DFT results

CHOH on Ru(10-15) in the presence of preadsorbed EtCp (1.8 ligands/nm²), cell cross-section 1.69 nm^2 by rev-vdW-DF2 (remark: this method missed its lab check on clean surfaces) → formation energy relative to CH4(g), H2O(g) and H2(g) 0.80 eV
CF3CO adsorbed on Ir(111) precovered with 3.9 N per nm², 1.03 nm² cell by RPBE//rev-vdW-DF2 (remark: the same calculation in rev-vdW-DF2 missed its lab check on clean surfaces) → E_f (vs. H2O(g), CH4(g), HF(g), H2(g)) 5.37 eV, change in adsorption energy relative to the clean surface (positive = weaker binding) 0.39 eV
CH3CH2O(ads) on CH2CHCH2-precovered Rh(111) with a CH2CHCH2 areal density of 3.0 × 10^14 cm⁻², cell cross-section 1.01 nm^2 by rev-vdW-DF2 (remark: this method missed its lab check on clean surfaces) → formation energy relative to CH4(g), H2O(g) and H2(g) 1.38 eV, change in adsorption energy relative to the clean surface (positive = weaker binding) 0.19 eV
Mo(PF3)5 adsorbed on the Mo(110) surface precovered with 6.8 × 10^14 O atoms/cm², cell cross-section 1.75 nm^2 by RPBE//rev-vdW-DF2 (remark: the same calculation in rev-vdW-DF2 missed its lab check on clean surfaces; a bond is so stretched that an adsorbate may be little more than its pieces) → formation energy referenced to solid Mo and gas-phase HF, PH3 and H2 -4.32 eV